trigonal Pb2S2SeSn (space group P-3m1), (11-20) facet, 8.4-Å-thick slab; HSE06; calculated band gap 1.61 eV
monoclinic Hf2TaTe6 (hafnium tantalum telluride) (space group C2/m), free-standing 2D crystal, thickness of 2 layers; r2SCAN+D3(BJ); calculated band gap 0.00 eV